Calculated properties

Formula; Symmetry; Method; Result
monoclinic Ca2Ta2O7 (calcium pyrotantalate); C2/m, No. 12; LDA; formation energy -3.44 eV per atom
orthorhombic Al4PAs2Sb; Pmm2, No. 25; MS1; directionally averaged hole effective mass (harmonic mean) 0.367 m₀